Calculated properties

We ran r2SCAN+rVV10 on an F atom (bonded to Si; accepting an H bond from O; one of 2 alike) of intact adsorbed SiF2 on OH-terminated amorphous Al2O3 (7.2 OH nm⁻²) (0.90 nm⁻² coverage) (remark: one small patch, and a learned potential made the glass; the surface is metastable, as it has a lower form; a bond of the surface opens) and found that its d(F–Si) is 1.65 angstrom, its acceptor···H separation in the H bond accepted from O–H is 1.97 angstrom and its height above the topmost non-hydrogen atom of the adsorbate-free surface is 0.4 angstrom.
When an F atom (bonded to Si of the surface; one of 3 alike) of reacted SF4 (split into FS (on Co and Si) and 3 × F (on Si)) on bare CoSi2(111), ending in a Si-Co-Si trilayer (coverage 0.91 per nm²) is calculated with r2SCAN+rVV10 (remark: other products may be lower), the fluorine–silicon bond distance to the surface is 1.60 angstrom and the height above the topmost non-hydrogen atom of the adsorbate-free surface is 1.4 angstrom.
When the (F_O–V_Si) defect complex in low quartz (SiO2) (defect charge -2, C1 point symmetry) is calculated with r2SCAN, the bond length r(F–Si) in the defect centre is 1.566 angstrom and the net μ_spin is 1 μB.
We ran HSE06 at r2SCAN's lattice on the (Sb_Si–F_i) defect complex in Si-I (charge state 0, C_3v symmetry) and found that its F-Si bond distance at the defect in the 64-site cell with one k-point is 1.748 angstrom.